Computed values

According to MACE-MPA-0 (machine-learned potential), monoclinic Al4CuIr3 in No. 10 (remark: without LO-TO splitting) has a maximum zone-center phonon frequency (no LO-TO splitting) of 348 cm^-1.
According to MACE-MPA-0 (machine-learned potential), tetragonal BaHNaO in No. 129 (remark: without LO-TO splitting) has a maximum zone-center phonon frequency (no LO-TO splitting) of 1062 cm^-1.